At the r2SCAN with spin–orbit coupling level, calcium iron vanadium oxide (Ca6Fe7V3O24) (space group I-43d) shows a spin magnetisation of 0.12 T. Measurements on Ca3Fe2(Fe1.5V1.5)O12 (alloy, garnet, Ia-3d) find a saturation moment per atom of 0.115 μB (ceramic, extrapolated to 0 K). At the r2SCAN with spin–orbit coupling level, magnesium iron phosphide (MgFe6P4) (space group P-6m2) shows a spin magnetisation of 0.52 T. According to r2SCAN with spin–orbit coupling, TiCo4In (space group F-43m) has a spin magnetisation of 0.91 T. According to r2SCAN with spin–orbit coupling, sodium europium aluminum hydride (NaEuAlH6) (space group F-43m) has a spin magnetisation of 0.84 T. At the r2SCAN with spin–orbit coupling level, the Mn-Pt-Cu-Ga compound MnPtCuGa (space group F-43m) shows a spin magnetisation of 0.82 T. At the r2SCAN with spin–orbit coupling level, the Ti-Co-Sn compound TiCo4Sn (space group F-43m) shows a spin magnetisation of 0.89 T. At the r2SCAN with spin–orbit coupling level, CrSbSe (space group P213) shows a spin magnetisation of 0.53 T. At the r2SCAN with spin–orbit coupling level, the Ta-Fe-Ir compound TaFe4Ir (space group F-43m) shows a spin magnetisation of 1.51 T. At the r2SCAN with spin–orbit coupling level, the Cr-Mn-Fe compound CrMnFe2 (space group Immm) shows a spin magnetisation of 1.37 T. At the r2SCAN with spin–orbit coupling level, the Ti-V-Mn compound Ti4VMn5 (space group P4/mmm) shows a spin magnetisation of 0.32 T. At the r2SCAN with spin–orbit coupling level, cesium lithium titanium fluoride (Cs2LiTi3F12) (space group R-3m) shows a spin magnetisation of 0.12 T. At the r2SCAN with spin–orbit coupling level, the Y-Mn-Ni compound Y2MnNi9 (space group P4/mmm) shows a spin magnetisation of 0.50 T.